With HSE06-D3(BJ)//r2SCAN+rVV10, we obtain for the reaction O-Sn(NMe2)3* + H2O + H2O → O-Sn(NMe2)2(OH)* + HNMe2 + H2O (co-reactant's ligand exchange; following O-H* + Sn(NMe2)4 → O-Sn(NMe2)3* + HNMe2; the grafted Sn is bonded to one O of the surface) on hydroxylated α-cristobalite SiO₂(101) with 4.9 single silanols per nm² (surface supercell of 1.63 nm²) (remark: r2SCAN+rVV10 missed its lab check on barriers) an activation barrier from the adsorbed state of 0.34 eV, a ΔETS with reactants at infinite separation as reference of -0.86 eV, a reverse barrier height with respect to the products in their adsorbed state of 0.58 eV and an overall activation energy, largest rise from any state to a later one, with desorption included of 1.29 eV.
Calculations on the reaction O-H* + O-Zr(C5H5)(NMe2)2* → (O)2Zr(C5H5)(NMe2)* + HNMe2 (later ligand exchange; following O-H* + ZrCp(NMe2)3 → O-Zr(C5H5)(NMe2)2* + HNMe2; the grafted Zr is bonded to one O and two OH of the surface) on hydroxylated α-Al2O3(0001), with 15.3 bridging OH per nm² (1.37 nm² cell) with r2SCAN+rVV10 (remark: this method missed its lab check on barriers; no saddle was found) yield an activation barrier relative to the start of the reaction pathway of 0.00 eV and an overall activation energy, largest rise from any state to a later one, with desorption included of 0.57 eV.
With HSE06-D3(BJ)//r2SCAN+rVV10, we obtain for the reaction O-H* + MoCp2H2 → O-MoH(C5H5)2* + H2 (MoCp2H2 = bis(cyclopentadienyl)dihydridomolybdenum) on hydroxylated monoclinic ZrO2(-111), with 4.5 bridging OH per nm² (1.33 nm² cell) (remark: r2SCAN+rVV10 missed its lab check on barriers; includes a rearrangement of the surface) an Ea from the adsorbed state of 2.11 eV.
Calculations on the reaction H(g) + Cl* → HCl(g) (abstraction by a radical) at a surface Si atom that is rebonded to a step on Cl-passivated Si(001)-(2×1) with rebonded SB step edges (surface supercell of 4.73 nm²) with r2SCAN+rVV10 (remark: this method missed its lab check on barriers) yield an activation barrier from the adsorbed state of 0.24 eV, a ΔETS with reactants at infinite separation as reference of 0.18 eV, a reverse barrier height with respect to the products in their adsorbed state of 0.69 eV and an overall activation energy, largest rise from any state to a later one, with desorption included of 0.24 eV.
With rev-vdW-DF2//r2SCAN+rVV10, we obtain for the reaction Hf(OtBu)4 → Hf(OtBu)3* + OtBu* (Hf(OtBu)4 = tetrakis(tert-butoxo)hafnium) on clean C54-TiSi₂(001) (supercell area of 1.57 nm²) (remark: r2SCAN+rVV10 missed its lab check on barriers; the saddle may be that of another motion; the slab has a lower form) an Ea from the adsorbed state of 0.69 eV and a ΔE‡ relative to the separated reactants of -2.51 eV.
With r2SCAN+rVV10, we obtain for the reaction CH3O3S* → CH3O2S* + O* at a full inhibitor layer of methanesulfonic acid (bound by MeSO3H → CH3SO3* + ½ H2; 5.7 per nm²) on bare Ru(0001) surface (supercell area of 1.57 nm²) (remark: this method missed its lab check on layers' densities and losses) a ΔE‡ of 1.93 eV.
Calculations on the etch step (*GeH)(*Si)2SiH + H2O(g) → (*GeH)(*Si)SiH(OH) + *SiH (H2O breaking the Si-Si back bond) on Si0.5Ge0.5(100)-(2×1), with one H on each dimer atom (at the Si that starts bonded to H at 1.49, Si at 2.35, Si at 2.36 and Ge at 2.46 Å, whose 2.36 Å bond breaks, 1.22 nm² cell) with HSE06-D3(BJ)//r2SCAN+rVV10 (remark: r2SCAN+rVV10 missed its lab check on barriers; one random arrangement of the alloy) yield an energy barrier from the adsorbed reactants to the transition state of 1.54 eV, a saddle-point energy relative to the separated-reactant asymptote of 1.32 eV, a back-reaction barrier of 1.36 eV and an effective activation energy Ea,eff (greatest rise from any state to any later state) of 1.54 eV.
Calculations on the reaction CH3* + H* → CH4(g) (recombinative desorption) at two top atoms that surface each other across a trough (Ga-CH3 and N-H) on otherwise clean GaN(10-10) (1.32 nm² cell) with HSE06-D3(BJ)//r2SCAN+rVV10 (remark: r2SCAN+rVV10 missed its lab check on barriers) yield an E_act of 1.58 eV and a reverse barrier height with respect to the products in their adsorbed state of 0.70 eV.
With rev-vdW-DF2//r2SCAN+rVV10, we obtain for the etch step *AlF2 + *F → AlF3(g) (the Al is an adatom, and takes F from the terrace) on Al(111) with 8.2 F per nm² on its terrace (1.10 nm² cell) (remark: not checked against measurements; another form of the site takes a further ligand with no barrier; other bonds change too; the saddle may be that of another motion) an Ea from the initial state of the path of 0.16 eV and an overall energy barrier, desorption included (largest energy rise from any state to any later state) of 1.85 eV.
Calculations on the reaction aniline → C6H6N* + H* (by C-H scission) on clean NiSi(010) facet (space group No. 62 in the Pnma setting, shortest lattice vector b) (supercell area of 1.13 nm²) with r2SCAN+rVV10 (remark: this method missed its lab check on barriers; the slab has a lower form) yield an Ea from the adsorbed state of 1.44 eV and a ΔE‡ relative to the separated reactants of -0.85 eV.
Calculations on the reaction Al(CH3)3(g) + H* → Al(CH3)2* + CH4(g) (exchange with a surface group; the molecule's C atom bonds to the surface group's H atom, and the rest of the molecule stays on the surface) at a surface P atom on H-covered 2×2 In₀.₅Ga₀.₅P(001) surface (1 H/dimer, cell area 1.28 nm²) with RPBE//r2SCAN+rVV10 (remark: not checked against measurements; one random arrangement of the alloy) yield an activation barrier from the adsorbed state of 0.69 eV, a ΔETS with reactants at infinite separation as reference of 0.55 eV and a reverse barrier height with respect to the products in their adsorbed state of 0.91 eV.
Calculations on the reaction AsH3(g) → AsH2* + H* (dissociative adsorption) at the two atoms of one dimer (bare Ge and bare Ge) on bare Ge(001)-(2×1) surface, biaxial strain +1.5% (surface supercell of 2.64 nm²) with r2SCAN+rVV10 (remark: this method missed its lab check on barriers) yield an activation barrier from the adsorbed state of 0.67 eV, a ΔETS with reactants at infinite separation as reference of -0.14 eV and a reverse barrier height Eb,rev of 1.63 eV.
With optB88-vdW//r2SCAN+rVV10, we obtain for the reaction HBpin → B(pin)* + H* (HBpin = pinacolborane) on bare Cu(111) surface (supercell area of 0.88 nm²) (remark: r2SCAN+rVV10 missed its lab check on barriers) an Ea from the adsorbed state of 0.64 eV and a ΔE‡ relative to the separated reactants of 0.03 eV.
Calculations on the reaction C6H11O* + H* → C6H12O at a full inhibitor layer of 3-hexyne (bound by hexyne + H* → C6H11*; 2.7 per nm²) on OH-terminated amorphous TiO₂ (4.1 OH nm⁻²) (supercell area of 1.46 nm²) with rev-vdW-DF2//r2SCAN+rVV10 (remark: r2SCAN+rVV10 missed its lab check on layers' densities and losses; one patch of a glass that a learned potential made) yield a ΔE‡ of 0.79 eV, an energy of reaction to the adsorbed products of 0.69 eV, a reaction energy after desorption of the gaseous product of 1.93 eV and a ΔE_des (gaseous product) of 1.25 eV.
With rev-vdW-DF2//r2SCAN+rVV10, we obtain for the reaction IMe → C5H7N2* + H* (by C-H scission, with the H going to the surface's N; IMe = 1,3-dimethylimidazol-2-ylidene) on bare TiN(100) surface (supercell area of 1.16 nm²) (remark: r2SCAN+rVV10 missed its lab check on barriers) an Ea from the adsorbed state of 1.00 eV and a ΔE‡ relative to the separated reactants of -0.40 eV.
Calculations on the reaction Si-C + NH3 → Si-NH2 + H-C of one molecule with one Si-C bond in amorphous SiBCN with 8% H (modelled as Si28B24N54C8H10) (mean over 3 typical bonds) with r2SCAN on r2SCAN+rVV10 geometries (remark: barely checked against measurements; the glass is a bond-switching model; this glass's gap and easiest reactions may be those of defects; probably about 0.2 eV too low, to judge by coupled cluster on molecules; many such bonds gave no path; at some sites the attacked bond doesn't fully break; the search may have missed a lower form; at some sites a higher saddle may lie on the way; at some sites the H passes by way of another atom; at some sites it includes the molecule's move from another atom, where it may react more easily) yield an activation energy relative to the molecule's lowest-energy state next to the bond of 2.80 eV.
Calculations on the reaction Ru(PhEt)(Et-chd) → C16H21Ru* + H* (by C-H scission; Ru(PhEt)(Et-chd) = (1-ethyl-1,4-cyclohexadiene)(ethylbenzene)ruthenium) on bare Pt(111) surface (supercell area of 1.07 nm²) with RPBE//r2SCAN+rVV10 (remark: r2SCAN+rVV10 missed its lab check on barriers; crowded by its periodic images; its electronic state is in doubt; the adsorbed molecule has a nearly broken bond) yield an Ea from the adsorbed state of 0.93 eV.
With rev-vdW-DF2//r2SCAN+rVV10, we obtain for the reaction MoCl5 → MoCl4* + Cl* at a full inhibitor layer of pinacolborane (bound by HBpin → BC6H12O2* + ½ H2; 2.6 per nm²) on bare Mo(110) (1.54 nm² cell) (remark: not checked against measurements; an unconfirmed saddle; the adsorbed precursor is ionized, so this holds only at about one per cell) an Ea from the adsorbed state of 1.74 eV.
Calculations on the reaction O-H* + ZrCl4 → O-ZrCl3* + HCl on OH-terminated amorphous HfO₂ (6.7 OH nm⁻²) (supercell area of 1.19 nm²) with optB88-vdW//r2SCAN+rVV10 (remark: r2SCAN+rVV10 missed its lab check on barriers; includes a surface proton's move; one patch of a glass that a learned potential made) yield an Ea from the adsorbed state of 0.97 eV.
Calculations on the etch step (*N)2(*NH)Si(SH) + H2O(g) → (*N)2(*NH)Si(OH) + H2S(g) (H2O replacing SH) on β-Si₃N₄(0001) with 6.0 × 10¹⁴ NH₂/cm² and 6.0 × 10¹⁴ NH/cm² (in-plane cell area of 1.50 nm²) with HSE06-D3(BJ)//r2SCAN+rVV10 with a CCSD(T) cluster correction (remark: r2SCAN+rVV10 missed its lab check on barriers; a higher saddle may lie on the way) yield an energy barrier from the adsorbed reactants to the transition state of 1.96 eV, a saddle-point energy relative to the separated-reactant asymptote of 1.59 eV and an energy barrier for the back reaction from the adsorbed product complex of 2.59 eV.
Calculations on the reaction Ta(NMe2)5 → C10H29N5Ta* + H* (by C-H scission; Ta(NMe2)5 = pentakis(dimethylamido)tantalum) on bare Co(0001) surface (supercell area of 0.84 nm²) with optB88-vdW//r2SCAN+rVV10 (remark: r2SCAN+rVV10 missed its lab check on barriers; crowded by its periodic images) yield an Ea from the adsorbed state of 0.46 eV and a ΔE‡ relative to the separated reactants of -1.01 eV.
With r2SCAN+rVV10, we obtain for the reaction O-TiCl3* + H2O → O-TiCl2(OH)* + HCl (co-reactant's ligand exchange; following O-H* + TiCl4 → O-TiCl3* + HCl; the grafted Ti is bonded to one O and one OH of the surface) on amorphous InGaZnO₄ with a surface OH concentration of 6.9 per nm² (surface supercell of 1.16 nm²) (remark: this method missed its lab check on barriers; one patch of a glass that a learned potential made) an activation barrier from the adsorbed state of 0.67 eV, a ΔETS with reactants at infinite separation as reference of -0.22 eV, a reverse barrier height with respect to the products in their adsorbed state of 0.19 eV and an overall activation energy, largest rise from any state to a later one, with desorption included of 0.89 eV.
Calculations on the reaction Ga(CH3)3(g) → Ga(CH3)2* + CH3* (dissociative adsorption; Ga(CH3)2 goes to the As atom and CH3 to the In atom) at two bonded surface atoms (bare In and bare As) on bare InAs(110) (surface supercell of 1.57 nm²) with rev-vdW-DF2//r2SCAN+rVV10 (remark: r2SCAN+rVV10 missed its lab check on barriers) yield an activation barrier from the adsorbed state of 0.43 eV, a ΔETS with reactants at infinite separation as reference of -0.38 eV, a reverse barrier height Eb,rev of 0.52 eV and a ΔE‡_overall, largest rise from any state to a subsequent one of 0.43 eV.
With rev-vdW-DF2//r2SCAN+rVV10, we obtain for the reaction NH3(g) + CH3* → NH2* + CH4(g) (exchange with a surface group; the molecule's H atom bonds to the surface group's C atom, and the rest of the molecule stays on the surface) at a surface B atom next to Ga on H-passivated GaN(0001), except at the reaction site (H coverage of 3/4 monolayer, adjacent Ga-H group, surface supercell of 1.05 nm²) (remark: not checked against measurements) an activation barrier from the adsorbed state of 1.85 eV, a ΔETS with reactants at infinite separation as reference of 0.14 eV and a reverse barrier height with respect to the products in their adsorbed state of 1.19 eV.